DFT results

ordered Zn0.5Cd1.5TaN3 [C2/m, monoclinic]
functional: DFT (PBEsol)
mean distance from Cd to its 6 nearest neighbours: 2.428 Å
mean distance from Zn to its 6 nearest neighbours: 2.388 Å